Calculated properties

At the r2SCAN+rVV10 level, a single Ir adatom at an A step (with a square microfacet) of Re(0001) shows a d(Re)_min at the bottom of the step of 2.53 Å, a Bader charge at the step's foot of -0.64 e and a size of the Hirshfeld local spin moment at the step foot of 0.00 μB.